Computed values

Calculations on a 2D slab of Bi2 Ge1 Te4 (uniaxial Δa/a0 = -1%, with a the shortest lattice vector) with PBEsol (remark: doubtful) yield an electron affinity χ of 4.3 eV.
Calculations on a 2D slab of germanium selenide (GeSe) (biaxial strain ε∥ = +3.2%) with PBE yield an electron affinity χ of 3.6 eV.
With r2SCAN, we obtain for a 2D slab of calcium iodide (CaI2) an electron affinity χ of 2.7 eV.
With HSE06@PBE, we obtain for a 2D slab of Cd1 O6 Pb5 (-0.5% in-plane uniaxial strain perpendicular to the shortest lattice vector) an electron affinity χ of 2.1 eV.
Calculations on a sheet of Na2H6SnO6 with r2SCAN yield an electron affinity χ of 1.6 eV.
With PBEsol, we obtain for a 2D slab of Cl1 I1 Ni1 (biaxial strain ε∥ = +2.4%) (remark: doubtful) an electron affinity χ of 4.8 eV.
With LDA, we obtain for a sheet of Ge2SSe an electron affinity χ of 3.6 eV.
Calculations on a sheet of VReS4 with r2SCAN yield an electron affinity χ of 4.6 eV.
Calculations on a 2D slab of Ge2 Se1 Sn2 Te3 (biaxial strain ε∥ = +0.8%) with LDA (remark: doubtful) yield an electron affinity χ of 3.9 eV.
With HSE06, we obtain for a 2D slab of Bi1 Sb1 Te3 (remark: doubtful) an electron affinity χ of 4.3 eV.
With r2SCAN, we obtain for a 2D slab of F12 Mn1 Sb2 (-0.75% in-plane uniaxial strain perpendicular to the shortest lattice vector) an electron affinity χ of 5.6 eV.
Calculations on a 2D slab of S1 Se1 Sn1 (+1.5% in-plane uniaxial strain perpendicular to the shortest lattice vector) with PBE yield an electron affinity χ of 5.4 eV.
Calculations on a 2D slab of ordered WSe1.5Te0.5 with PBE (remark: doubtful) yield an electron affinity χ of 3.8 eV.
With PBE+U, we obtain for a sheet of ZrMo2O8 (+1.6% uniaxial strain in its plane, at right angles to a shortest lattice vector) an electron affinity χ of 5.3 eV.
With optB88-vdW, we obtain for a 2D slab of germanium monosulfide (GeS) an electron affinity χ of 3.5 eV.
Calculations on a 2D slab of lead(II) oxide (PbO) (biaxial strain ε∥ = -0.5%) with AM05 yield an electron affinity χ of 1.6 eV.
Calculations on a sheet of Sn2SSe with PBEsol yield an electron affinity χ of 3.4 eV.
With r2SCAN, we obtain for a 2D slab of S1 Se1 V1 (lattice fixed to that of MoSSe) an electron affinity χ of 5.5 eV.
With revPBE, we obtain for a 2D slab of Hf2 S4 Se3 Te1 Ti2 (ε = +1.5% along the shortest lattice translation, zero transverse strain) (remark: doubtful) an electron affinity χ of 5.2 eV.
With LDA, we obtain for a sheet of Ga4TeSeS2 (+1% biaxial strain in its plane) (remark: doubtful) an electron affinity χ of 4.4 eV.
With HSE06@PBE, we obtain for a sheet of GaSe (+1% uniaxial strain along a shortest lattice vector, other dimensions held) an electron affinity χ of 3.8 eV.
With PBEsol, we obtain for a 2D slab of indium monotelluride (InTe) (lattice fixed to that of InSe) an electron affinity χ of 3.5 eV.
Calculations on a 2D slab of As1 Bi1 Se2 Te1 with PBE yield an electron affinity χ of 4.9 eV.
Calculations on a 2D slab of Cl4 Li1 Sc1 with r2SCAN yield an electron affinity χ of 4.7 eV.
Calculations on a 2D slab of antimony trisulfide (Sb2S3) (lattice fixed to that of Sb2Se3) with PBE+D3(BJ) yield an electron affinity χ of 4.7 eV.
Calculations on a sheet of WSe2 with r2SCAN yield an electron affinity χ of 3.6 eV.
Calculations on a 2D slab of Pt1 Se4 Sn1 (biaxial strain ε∥ = +2%) with LDA yield an electron affinity χ of 4.9 eV.
Calculations on a 2D slab of S6 Sn1 Ti1 Zr1 (lattice fixed to that of ZrTiSnSe6) with LDA (remark: doubtful) yield an electron affinity χ of 5.8 eV.
Calculations on a sheet of PbSeO3 (+1.5% biaxial strain in its plane) with WC yield an electron affinity χ of 2.4 eV.
With LDA, we obtain for a 2D slab of Bi1 Ge1 Sb1 Te4 (-1% in-plane uniaxial strain perpendicular to the shortest lattice vector) (remark: doubtful) an electron affinity χ of 5.1 eV.
With HSE06, we obtain for a sheet of ScGe2SbS5 (remark: doubtful) an electron affinity χ of 5.4 eV.
Calculations on a sheet of ZrS2 with HSE06@PBE yield an electron affinity χ of 4.8 eV.